Calculated properties

crystal, space group, method, calculated E_gap [eV]
NaSr2LaSe4, P2/m, HSE06, 2.3
Lu2Sc2InN5, R3m, HSE06, 1.5
Sc4PAsBi2, P2/m, r2SCAN-L, 0.0
VO2At, Cmcm, HSE06+D3(BJ), 0.0